When a neutral nickel antisite on the cobalt site in orthorhombic Ni2Co in Immm (nickel-rich, 27 atoms/cell) is calculated with DFT (r2SCAN), the ΔEf is 0.01 eV.
When a slab cut parallel to the (100) plane of Al2Ag4La (thickness t ≈ 10 Å (ordered-cell indices), Au substitution at the outermost Ag sites) is calculated with DFT (PBEsol), the computed band gap is 0.00 eV.
When Al substituting for Ge (next to 2 Ge and 2 Si) in Sn2Ge3Si7 in Cm (1 in 9) is calculated with optB86b-vdW (remark: doubtful: it includes the strain energy of another functional's geometry), the ΔE_sub is 0.23 eV.
We ran DFT (PBEsol) on a neutral N vacancy (next to 1 Al and 5 Sc) in Sc6AlN7 in R-3 (28-atom cell, from the pure elements) and found that its ΔEf is 3.29 eV.